Compound & Symmetry & Theory & Result & observed \\
\hline
CaNiRhP$_{2}$ & I4/mmm, No. 139 & DFT (r2SCAN) & electric field gradient V$_{zz}$ at Ca -0.63 ×10²¹ V/m²; (V$_{xx}$ − V$_{yy}$)/V$_{zz}$ at the Ca site 0.00; modulus of the calcium nuclear quadrupole coupling e²Qq/h 0.618 MHz; highest NQR transition frequency for Ca 0.133 MHz; electric field gradient V$_{zz}$ at Ni -1.76 ×10²¹ V/m²; (V$_{xx}$ − V$_{yy}$)/V$_{zz}$ at the Ni site 0.00 & - \\
Sc$_{2}$SnO$_{2}$ & I4/mmm, No. 139 & DFT (r2SCAN) & Sc 3d projected DOS at the Fermi level (states/eV per Sc atom) 0.13; Sn 5s projected DOS at the Fermi level (states/eV per Sn atom) 0.048; Sn 5p projected DOS at the Fermi level (states/eV per Sn atom) 0.49; O 2p projected DOS at the Fermi level (states/eV per O atom) 0.021 & - \\
La$_{3}$Ir$_{2}$Sn$_{7}$ & Cmmm, No. 65 & DFT (r2SCAN) & volume-normalized absorption cross section of a small nanosphere in water (400–700 nm) 14 μm²/μm³; volume-normalized absorption cross section of a small nanosphere in water (700–1350 nm) 5.6 μm²/μm³ & - \\
AuAl & Pnma, No. 62 & DFT (r2SCAN) & shear modulus of elasticity 27.4 GPa; E 76.3 GPa; negative ratio of transverse to axial strain 0.39; density 10.8 g cm⁻³; bulk modulus B 111 GPa; A^U 12 & AuAl (distorted MnP (B31) type, P21/m): density 11 g/cm³ (X-ray density, Guinier X-ray diffraction) \\